LaTc$_2$Al$_2$B in P4/mmm, no. 123
functional: r2SCAN
density of states at the Fermi level: 0.54 per eV per atom

CrRh$_{12}$Zn$_3$ in P4/mmm, no. 123
functional: r2SCAN
⟨V$_{Bader}$⟩(Cr): 9.4 Å³
⟨V$_{Bader}$⟩(Rh): 14.8 Å³
⟨V$_{Bader}$⟩(Zn): 10.2 Å³

Fr2KPdF6 in I4/mmm
functional: r2SCAN
electron effective mass for density of states calculations: 16 mₑ
electron effective density of states (Nc) at room temperature: 1.7e+21 cm^-3
energy separation to the next conduction band of the same spin: 0.47 eV
m$_{dh}$*: 23 mₑ
effective DOS N$_v$ (T = 300 K): 2.8e+21 cm^-3
energy separation to the next valence band of the same spin: 1.07 eV

Sc$_3$OsC$_4$ in C2/m, no. 12
functional: r2SCAN
remark: metallic, and in good metals electrons carry most of the heat
B/G: 1.54
speed of longitudinal sound waves: 7.50 km s⁻¹
sound velocity v$_T$ (shear mode): 4.42 km s⁻¹
average sound velocity: 4.90 km s⁻¹
θ$_D$: 645 K
minimal lattice thermal conductivity (k$_{min}$): 1.8 W/(m K)

Sn$_5$AsP$_4$ in Immm, no. 71
functional: r2SCAN
density of states at the Fermi level: 0.30 per eV per atom

Ac$_2$CdOsO$_8$ in P$\bar{1}$, no. 2
functional: HSE06
calculated energy gap: 1.85 eV

MnRhCuSn in F-43m
functional: r2SCAN
number of 3d electrons per manganese atom in filled states: 5.5
Mn 3d-band center vs. E$_F$ (occupied states): -3.15 eV
number of 4d electrons per rhodium atom in filled states: 8.6
Rh 4d-band center vs. E$_F$ (occupied states): -2.66 eV
number of 3d electrons per copper atom in filled states: 9.8
Cu 3d-band center vs. E$_F$ (occupied states): -3.50 eV

Zn(H$_2$PO$_4$)$_2$·2H$_2$O in P2$_1$/c, no. 14
functional: r2SCAN+rVV10
band-gap shift per unit pressure: 81.9 meV/GPa
calculated hydrostatic deformation potential of the gap (dE_g/dlnV): -3.97 eV
calculated direct band gap deformation potential ∂E$_g$,dir/∂ln V: -4.41 eV
K: 48.5 GPa

Na$_2$PdSnF$_8$ in P$\bar{1}$, no. 2
functional: r2SCAN
energy spacing of the two uppermost valence bands: 0.01 eV

Hf$_3$Al$_2$ in P4$_2$/mnm, no. 136
functional: r2SCAN
number of 5d electrons per hafnium atom in filled states: 3.1
Hf 5d-band center vs. E$_F$ (occupied states): -1.49 eV
number of 3p electrons per aluminum atom in filled states: 2.4
Al 3p-band center vs. E$_F$ (occupied states): -2.58 eV

K$_2$CaCuBr$_5$ in Cmc2$_1$, no. 36
functional: r2SCAN+rVV10 shifted to the HSE06 gap
index of refraction for a-polarized light (589 nm): 1.82
refractive index n along [010] at λ = 589 nm: 1.80
c-axis refractive index at 589 nm: 1.79

La$_2$AgGaTe$_5$ in Cmc2$_1$, no. 36
functional: r2SCAN+rVV10
elastic tensor component C$_{11}$: 94.8 GPa
elastic tensor component C$_{12}$: 30.9 GPa
elastic tensor component C$_{13}$: 38.2 GPa
elastic tensor component C$_{22}$: 63.5 GPa
elastic tensor component C$_{23}$: 32.3 GPa
elastic tensor component C$_{33}$: 83.2 GPa